Simulation summary

We ran r²SCAN+rVV10 on Pca2₁ HfO$_2$ with 12.5% Sc on cation sites, compensated by vacancies on 3.12% of O sites ((001) film at 0% biaxial strain, one quasi-random Hf28Sc4O62 cell, uniform polarization reversal through the tetragonal structure) (remark: not checked against measurements; the tetragonal structure is distorted) and found that its switching barrier is 59.0 meV per formula unit, its energy of the reversed state relative to the start, with the dopants left in place is 24.1 meV per formula unit and its spontaneous polarization (half the charge switched along c) is 43.0 μC/cm².
We ran r²SCAN+rVV10 on polar o-ZrO$_2$ with 12.5% of the cations replaced by Ce ((111) film at -2% biaxial strain, one quasi-random Zr28Ce4O64 cell, uniform polarization reversal with oxygen crossing the cation planes, through Pbcm) (remark: not checked against measurements) and found that its switching barrier is 118.2 meV per formula unit, its energy of the reversed state relative to the start, with the dopants left in place is 6.5 meV per formula unit, its spontaneous polarization (half the charge switched along c) is 69.2 μC/cm² and its spontaneous polarization (normal to the film) is 41.2 μC/cm².
When Pca2₁ HfO$_2$ with 6.25% Gd on cation sites, compensated by vacancies on 1.56% of O sites ((001) film at -1% biaxial strain, one quasi-random Hf30Gd2O63 cell, uniform polarization reversal through the tetragonal structure) is calculated with GGA-PBEsol (remark: not checked against measurements; the tetragonal structure is distorted), the switching barrier is 67.5 meV per formula unit, the energy of the reversed state relative to the start, with the dopants left in place is 22.3 meV per formula unit and the spontaneous polarization (half the charge switched along c) is 52.0 μC/cm².
When polar orthorhombic (Pca21) HfO2 with Sc on 6.25% of the cation sites and compensating vacancies on 1.56% of the O sites ((111) film at -2% biaxial strain, one quasi-random Hf30Sc2O63 cell, uniform polarization reversal with oxygen crossing the cation planes, through Pbcm) is calculated with r²SCAN (remark: not checked against measurements), the switching barrier is 163.1 meV per formula unit, the energy of the reversed state relative to the start, with the dopants left in place is 7.5 meV per formula unit and the spontaneous polarization (half the charge switched along c) is 67.5 μC/cm².
When polar orthorhombic (Pca21) HfO2 with Ce on 12.5% of the cation sites ((111) film at -2% biaxial strain, one quasi-random Hf28Ce4O64 cell, uniform polarization reversal through the tetragonal structure) is calculated with GGA-PBEsol (remark: not checked against measurements; the tetragonal structure is distorted), the switching barrier is 47.0 meV per formula unit, the energy of the reversed state relative to the start, with the dopants left in place is 11.1 meV per formula unit and the spontaneous polarization (half the charge switched along c) is 51.8 μC/cm².
When polar o-Hf$_{0.75}$Zr$_{0.25}$O$_2$ with 6.25% of the cations replaced by Si (stress-free, one quasi-random Hf23Zr7Si2O64 cell, uniform polarization reversal with the polar and spacer layers swapping roles) is calculated with LDA (remark: not checked against measurements), the switching barrier is 72.4 meV per formula unit, the energy of the reversed state relative to the start, with the dopants left in place is 0.3 meV per formula unit and the spontaneous polarization (half the charge switched along c) is 45.2 μC/cm².
We ran r²SCAN+rVV10 on Pca2₁ ZrO$_2$ with 6.25% In on cation sites, compensated by vacancies on 1.56% of O sites ((111) film at +2% biaxial strain, one quasi-random Zr30In2O63 cell, uniform polarization reversal through the tetragonal structure) (remark: not checked against measurements; probably an upper bound) and found that its switching barrier is 20.7 meV per formula unit.
We ran HSE06 on r²SCAN+rVV10 geometries on AlN (wurtzite), Mg content 25% and Ta content 12.5% of cation sites ((0001) film at -3% biaxial strain, one quasi-random Al30Mg12Ta6N48 cell, lowest unconstrained path found for polarization reversal in 48 formula units) (remark: not checked against measurements) and found that its switching barrier is 73.2 meV per formula unit.